Calculated properties

CuO7P2Sr (P21/c, monoclinic) by r2SCAN -> density of states effective mass for electrons 21 m0, electron effective density of states (Nc) at 300 K 2.5e+21 cm⁻³, energy offset of the next same-spin conduction band 0.04 eV, m_h 6.0 m0, hole DOS mass m_dh 7.6 m0, N_V (300 K) 5.3e+20 cm⁻³
Cs2Te3V (Cmcm, orthorhombic) by r2SCAN+rVV10 -> average spin moment m_s per V site including the moments it induces 1 μB